| Formula | Space group | Case | Theory | Volume [Å³/atom] |
|---|---|---|---|---|
| Cd2Fe3Si | R-3m | +1.6% biaxial strain in the (0001) plane | HSE06 hybrid DFT | 16 |
| La2NiPtSi2 | Pc | - | r2SCAN meta-GGA | 21 |